First-principles data

compound  symmetry  case  functional  remark  result
interstitial O2 molecule in 2:1:1 amorphous In-Ga-Zn oxide (ratio In:Ga:Zn)  -  at a site beside a void where it rests at charge 0 as a triplet O2 molecule, with O bonded to In at 2.61 Å, and O bonded to Zn at 2.30 Å  r2SCAN meta-GGA  a learned potential made the glass; not checked against measurements, and a related check on crystals missed; one site in one model; includes a lasting rearrangement of the glass  effective correlation energy U 0.21 eV
SiHCH3* dissociation into CH3* and SiH* on Cu(111)  -  -  RPBE//rev-vdW-DF2  not checked against measurements  reaction energy (each species adsorbed separately) 1.08 eV
cubic aluminium  Fm-3m  slip by 1/6[11-2] on the (111) plane  r2SCAN meta-GGA  -  slip vector length 1.631 Å
gas-phase reaction SnCl4 → SnCl3 + Cl  -  -  a collision-limit estimate on CCSD(T)//PBE0-D3(BJ)  not checked against measurements  log10 of an upper bound on the high-pressure rate constant in s⁻¹ (200 °C) -20.5; log10 of an upper bound on the high-pressure rate constant in s⁻¹ (300 °C) -13.9; log10 of an upper bound on the high-pressure rate constant in s⁻¹ (400 °C) -9.2